Calculated properties

ordered Rb0.5Cs0.25K0.25AgTe (C2/m) / PET-OMat-S (machine-learned potential) / formation energy from the elements -0.7 eV per atom
InB4NP4 (R3m) / GFN1-xTB (tight binding) / elastic constant C44 63.68 GPa / Poisson's ratio (Voigt–Reuss–Hill average) 0.245 / longitudinal sound speed in the polycrystalline material 8.101 km s⁻¹ / shear sound speed (polycrystalline) 4.708 km s⁻¹ / elastic Debye temperature θD 663.9 K
ordered LiTlS0.5Te0.5Se (P1) / DFT-PBEsol (remark: doubtful) / one-third of the trace of the high-frequency dielectric tensor 8.746 / long-wavelength refractive index n∞ averaged over polarisation directions 2.957
Sc2O3 (C2/m) / DFT-PBEsol / lowest optical-branch frequency at the BZ center (negative for an imaginary mode) 99.90 cm^-1
ordered GaP0.25Sb0.75 (Cm), -2.4% biaxial strain in the (001) plane, other dimensions held / DFT (r2SCAN) (remark: without LO-TO splitting) / maximum zone-center phonon frequency (no LO-TO splitting) 343 cm^-1
NaLaYAg (P4mm) / DFT-PBEsol (remark: doubtful) / mean Fermi speed 2.539 10⁵ m/s
ZnMg2N2 (I4/mmm) / hybrid DFT (HSE06) / formation energy from the elements -0.5 eV per atom
SnNa2Br4 (Cmmm) / rev-vdW-DF2 / volume per atom 31 Å3/atom